TiV<sub>3</sub>O<sub>8</sub> (Immm, orthorhombic), (001) surface, 9.8 Å slab by r2SCAN → average DOS within approximately ±0.2 eV of the Fermi level 0.334 states/eV per atom, near-E<sub>F</sub> spin polarization 100 %, maximum spin magnetic moment on a single atom 1.213 μB